{"compound": "amorphous HfO₂ surface with an OH density of 6.7 nm⁻²", "system": "reaction HfCl4 → HfCl3* + Cl* at a full inhibitor layer of butyltrihydroxysilane (bound by Si(nBu)(OH)3 + OH* → SiC4H11O3* + H2O; 4.2 per nm²), less one molecule per cell,, 1.19 nm² periodic slab, gas held at 10 Pa", "method": "transition-state theory on HSE06-D3(BJ)//r2SCAN+rVV10", "remark": "not checked against measurements; from a constrained structure, not a true saddle; one patch of a glass that a learned potential made; other bonds change too; the inhibitors move aside, over an unknown barrier; the product can fall back, so it assumes a further step that takes 1 s; the reference layer relaxed to a lower form; the top may be a constrained point on the way into the layer; with estimated vibrations", "log10 of the net rate per site in s⁻¹ at 150 °C, ignoring competing reactions": -2.1, "log10 of the net rate per site in s⁻¹ at 250 °C, ignoring competing reactions": -1.7, "log10 of the net rate per site in s⁻¹ at 350 °C, ignoring competing reactions": -1.5}
{"compound": "bare TiN(100)", "system": "reaction RuCpEt(CO)2 → Ru(C5H5)Et(CO)* + CO* (RuCpEt(CO)2 = dicarbonyl(cyclopentadienyl)(ethyl)ruthenium) at a full inhibitor layer of bis(dimethylamino)dimethylsilane (bound by SiMe2(NMe2)2 → SiC4H12N* + C2H6N*; 1.1 per nm²), less one molecule per cell,, 1.78 nm² cell, gas at 10 Pa", "method": "transition-state theory on r2SCAN+rVV10", "remark": "not checked against measurements; an unconfirmed saddle; other bonds change too; with estimated vibrations", "log10 of the prefactor of the reaction from the adsorbed state in s⁻¹ at 250 °C": 13.1, "log10[k(250 °C)/s⁻¹] for the adsorbed precursor state reacting": 8.5}